Computed values

hydroxylated α-cristobalite SiO₂(101) (4.9 single silanols/nm²) after adsorption of 0.6 HF/nm² (1.63 nm² cell) was studied in rev-vdW-DF2//r²SCAN+rVV10, where its vacuum level offset between the modified and unmodified surfaces (modified minus unmodified), referenced to the bulk-like region of the slab equals 0.15 eV.
Within harmonic transition-state theory on rev-vdW-DF2, the reaction IrCl* + H* → Ir* + HCl* on Al/Ir-terminated IrAl(110) (remark: this method missed its lab check on barriers) is found to have a log10(k_f/s⁻¹) at 200 °C, per site at unit coverages of -8.3, a log10(k_f/s⁻¹) at 300 °C, per site at unit coverages of -4.5, a log10(k_f/s⁻¹) at 400 °C, per site at unit coverages of -1.8 and a log10 of the reverse rate coefficient in s⁻¹ per surface site at 300 °C, for unit coverages of the reacting species of 11.7.
Within r²SCAN+rVV10, an S atom (bonded to H and C, and to Ga of the surface; donating an H bond to O) of intact adsorbed EtSH on amorphous InGaZnO₄ surface with OH at an areal density of 6.9 nm⁻² (coverage 0.86 per nm²) (remark: one small patch, and a learned potential made the glass; the surface is metastable, as it has a lower form) is found to have a r(S-H) of 1.36 Å, a r(S-C) of 1.83 Å, an interatomic distance of the S-Ga bond (adsorbate to substrate) of 2.65 Å, a H···O distance of the donated hydrogen bond of 1.99 Å and a vertical distance above the highest heavy atom of the adsorbate-free surface of 0.1 Å.
Ru(cyclo-CH₂CHCHCHCHCH)* → Ru* + cyclo-CH₂CHCHCHCHCH* on Ru(101̄5) was studied in RPBE//rev-vdW-DF2 (remark: this method puts whole depositions too far uphill), where its surface reaction energy ΔE, each adsorbate in its own cell equals 0.06 eV.
A surface O atom (bonded to H and 2 Zr; donating an H bond to O; 0.1 Å above the adsorbate-free surface's top heavy atom) beside reacted H2O (split into OH (on Zr) and H (on O)) on bare (1̄11) surface of monoclinic ZrO₂ (coverage 0.75 per nm²) was studied in r²SCAN+rVV10 (remark: other products may be lower), where its r(O-H) equals 0.99 Å, its distance from O to its nearest bonded Zr neighbour equals 2.15 Å, its longest O-Zr bond distance equals 2.20 Å and its H···O distance of the donated hydrogen bond equals 1.80 Å.
the second intermediate in the aqueous cleavage of the Si-O bond of Si(OSi(OH)3)2F-OSi(OH)3 (a cluster model of SiO2) by water (helped by H3PO4) (3 further explicit waters, etchant at 1 mol/L, associative path; at this point: adduct) was studied in ωB97M-V/SMD//B3LYP-D4, where its bond order (Wiberg) of the Si–O linkage to the departing fragment equals 0.46, its IAO net charge q(Si) of the central atom equals 1.93 e and its partial charge on the leaving oxygen from intrinsic atomic orbital analysis equals -0.98 e.
Within r²SCAN+rVV10, the reaction TiCl4 → TiCl3* + Cl* (dissociative adsorption) on clean molybdenum (110) surface (1.12 nm² cell) is found to have a zero-point energy correction to the adsorption energy before reaction of 0.00 eV.
The band of the bend of OH bonded to Hf (3 modes per cell) on hydroxylated m-HfO₂(1̄11) (per nm²: 2.3 terminal OH, 2.3 μ-OH, 2.3 H₂O) (1.3 nm² cell) was studied in r²SCAN+rVV10 (remark: such values missed their lab check in r2SCAN+rVV10), where its ω_harm (intensity-weighted mean) equals 711 cm^-1 and its ω_harm (D in place of H) equals 540 cm^-1.
An N atom (in a molecule with no bond to the surface; bonded to 2 C and Si; accepting an H bond from O) of intact adsorbed SiMe3(NMe2) on Si(100)-(2×1):H,OH with one of each on every dimer and all OH along the same edge of the row (coverage 0.85 per nm²) was studied in PBEsol ΔSCF on r²SCAN+rVV10 geometries (remark: not checked against measurements), where its N 1s core-level shift relative to N bonded to 2 C and one Si in gas-phase SiMe3(NMe2) equals -0.17 eV.
Within TASK on r²SCAN geometries, β-Ga₂O₃ (space group C2/m) doped with 3.2×10²¹ cm⁻³ Ta (8.33% substitution on the Ga sublattice) (periodic array of neutral dopants, site beside 6 O, at the undoped r2SCAN lattice, no spin-orbit coupling) (remark: not checked against measurements; one dopant per cell can't show mixed charge states; dopant states pin the Fermi level, so the carrier count is an estimate) is found to have a free-electron density normalized to the dopant density (n/N_dop) of 0.40.
the aqueous scission of the silicon–oxygen bond in Si(OH)₃-OSi(OH)₃ (a molecular model for SiO₂) by HF in the presence of H₃O⁺ (3 further explicit waters, etchant at 1 mol/L, its parts already together, associative path) was studied in ωB97M-V/SMD//B3LYP-D4 (remark: this method missed its lab check), where its free energy of adduct intermediate IM3 with respect to the isolated reactants at 25 °C equals 33.5 kJ mol⁻¹ and its G_rel of the product complex (25 °C, reference: infinitely separated reactants) equals 9.7 kJ mol⁻¹.
The reaction Si-N + HCl → Si-Cl + H-N of one molecule with one Si-N bond in amorphous phase of Si₃N₄ (at one 1.74 Å bond picked for a low transition state, with the attacked Si bonded to 4 N, and the leaving N to 3 Si at angles of 91° and 124° to the bond) was studied in r²SCAN+rVV10 (remark: this method missed its lab check on reaction energies; a learned potential made the glass; the molecule falls apart with no barrier; the attacked bond doesn't fully break), where its ΔE_rxn (vs. free molecule + empty glass, negative = favourable) equals 1.59 eV.
Within LDA, a rutile TiO₂ supercell (8 formula units) containing 1 oxygen vacancy and 2 Ga substituting for Ti (lowest arrangement found, (001) film at 0% biaxial strain, space group Cm, the ideal rutile cell's axes a ≤ b, single domain at 0 K and fixed strain) (remark: the same calculation in r2SCAN+rVV10 missed its lab check; functionals disagree on whether it's polar; undoped rutile TiO2 comes out much too soft) is found to have a directionally averaged static relative permittivity ε_r of 103, a static dielectric constant perpendicular to the film of 52.8, an ε_a(0) of 128, a static permittivity ε_b of 128 and a static relative permittivity along the c axis of 52.9.
A C atom (in C5MoO5; bonded to O, and to O and Ir of the surface) of reacted Mo(CO)6 (split into C5MoO5 (on Ir and O) and CO (on Ir)) on Ir(111) with one fcc-bound O atom per four top-layer Ir atoms (2×2 periodicity) (coverage 0.98 per nm²) was studied in r²SCAN ΔSCF on r²SCAN+rVV10 geometries (remark: its lab check passed, but had no case like this; other products may be lower), where its C 1s XPS peak position on a Fermi-referenced binding-energy scale calibrated with one measured line equals 286.72 eV.
Within BEEF-vdW on rev-vdW-DF2 geometries, an ordered monolayer of the thiol C8H18S (R-SH → RS* + ½ H2, R = octyl) on bare (100) surface of TiN (4.48 molecules per nm², 2 per cell) (remark: this kind of calculation missed its lab check; such changes were mostly too negative) is found to have a ΔWF upon coating of 1.02 eV.
Within LAK on r²SCAN geometries, a Zn atom (bonded to 4 O at 1.89 to 2.17 Å) in a-InGaZnO (In:Ga:Zn = 3:1:2) (defect-free, quenched sample 7) (remark: such values missed their lab check; a learned potential made the glass) is found to have a ⁶⁷Zn quadrupolar coupling constant C_Q of -25.2 MHz.